DFT results

Formula & Case & Method & Remark & Binding energy E$_b$ of the molybdenum 3d5/2 level with respect to the Fermi energy after calibration to one experimental line [eV] & ΔBE(Mo 3d5/2) vs. the substrate peak [eV] & Initial-state contribution to the Mo 3d5/2 core-level shift relative to the substrate peak [eV] & ΔBE_final(Mo 3d5/2) vs. substrate peak [eV] \\
\hline
O(2×1)/Mo(110) with threefold-hollow adsorption at θ_O = 0.5 & surface Mo atom (bonded to 2 O and 10 Mo, and to O of the adsorbate; 1.1 Å below the adsorbate-free surface's top heavy atom) beside intact adsorbed CF3COOH, coverage 0.89 per nm² & r2SCAN ΔSCF on r2SCAN+rVV10 geometries & its lab check passed, but had no case like this; at best metastable, as a reacted form is lower & 228.38 & 0.49 & 0.55 & -0.06 \\